Calculated properties

An O atom (neighbours In at 2.05 Å (which has 6 O), In at 2.06 Å (6 O), In at 2.34 Å (6 O)) in a-InGaZnO4 obtained at a quenching rate of 3 K ps⁻¹ (defect-free, melt-quenched sample 4, broadened by 1 eV, energy scale aligned to the experimental peak of ZnO) was studied in r2SCAN with half a core hole (remark: not checked against measurements; a learned potential made the glass), where its peak cross-section of the O K-edge absorption (1st of 2 peaks) equals 1.16 Mb and its peak cross-section of the O K-edge absorption (2nd of 2 peaks) equals 0.86 Mb.